DFT results

compound	space group	functional	states at the Fermi level per eV per atom of its element (Pd 4d)	states at the Fermi level per eV per atom of its element (Pt 5d)	states at the Fermi level per eV per atom of its element (Sb 5s)	states at the Fermi level per eV per atom of its element (Sb 5p)
Pt4PdSb	P-1, triclinic	DFT-r2SCAN	0.68	0.70	0.16	0.26